Calculated properties

monoclinic Cu2AgTeS3Cl (Cm) | PBE | mixing energy relative to Cu3TeS3Cl and Ag3TeS3Cl in the R3m structure -1.050 meV atom⁻¹